Calculated properties

Mn1 Sb1 V1 in #129 by r2SCAN → total magnetic moment per atom 0.00 μ_B/atom
S2 Se1 Y2 in #62 by HSE06 → calculated direct gap E<sub>g</sub>^dir 1.34 eV